First-principles data

| Crystal | Symmetry | Method | MCA constant K from self-consistent r2SCAN calculations [MJ/m³] | MAE per magnetic atom (r2SCAN, self-consistent) [meV] |
|---|---|---|---|---|
| hexagonal Fe3Sn | - | r²SCAN with spin-orbit coupling, self-consistent | 1.27 | 0.149 |
| YScFe2CoIr | Cm | r²SCAN with spin-orbit coupling, self-consistent | 2.83 | 0.563 |